formula	case	method	remark	isotropic ¹⁷O hyperfine coupling [MHz]	principal ¹⁷O hyperfine value (smallest in size) [MHz]	principal ¹⁷O hyperfine value (middle in size) [MHz]	principal ¹⁷O hyperfine value (largest in size) [MHz]
amorphous gallium zinc oxide with an atomic Ga:Zn ratio of 1:5	O atom (neighbours Zn at 1.98 Å (which has 3 O), Zn at 1.99 Å (4 O), Zn at 2.01 Å (4 O), Zn at 2.07 Å (4 O); 2.41 Å from the defect) at an O vacancy holding two H (charge +1; as two H on metals; the missing O was bonded to 2 Ga and 1 Zn; nearest metals Ga at 1.7 Å, Zn at 1.8 Å, Ga at 2.9 Å, Zn at 3.5 Å and Zn at 3.5 Å)	LAK on r2SCAN geometries	a learned potential made the glass; this form is never the stable one in HSE06	-38.8	-16.7	-17.1	-82.7